DFT results

Crystal; Symmetry; Theory; V/N [Å³ per atom]
HgCdSeTe; P3m1, #156; PET-MAD-S 1.6 (machine-learned potential); 32.3
FeO4; I-42m, #121; LDA+U; 11.4